DFT results

Compound, System, Method, Remark, Binding energy E_b of the oxygen 1s level with respect to the vacuum level of the surface without adsorbates (calibrated to one measured line) [eV], XPS chemical shift of O 1s from the substrate component [eV]
α-cristobalite SiO2(101) with 4.9 single silanols per nm², "O atom (in Cl3H2HfO3Zr; bonded to Zr and Hf) of the adsorbed product of the step Hf-O-H* + ZrCl4 → Hf-O-ZrCl3* + HCl (earlier: HfCl4 binds at O-H and loses Cl as HCl, then H2O replaces the grafted group's Cl with OH, releasing HCl (three times)), coverage 0.61 per nm²", PBEsol ΔSCF on r2SCAN+rVV10 geometries, "its lab check passed, but had no case like this; the product may have lower forms", 536.53, -1.42
clean monoclinic HfO2(-111) slab, "surface O atom (bonded to 2 Hf, and to Al of the adsorbate; level with the adsorbate-free surface's top heavy atom) beside intact adsorbed AlMe2Cl, coverage 0.76 per nm²", PBEsol ΔSCF on r2SCAN+rVV10 geometries, "its lab check passed, but had no case like this", 535.53, -0.12
amorphous Al2O3 with 7.2 OH per nm², "O atom (in a molecule with no bond to the surface; bonded to C; accepting an H bond from O) of intact adsorbed CF3COOH, coverage 0.90 per nm²", PBEsol ΔSCF on r2SCAN+rVV10 geometries, "its lab check passed, but had no case like this; one small patch, and a learned potential made the glass; the surface is metastable, as it has a lower form; at best metastable, as a reacted form is lower", 537.72, 1.68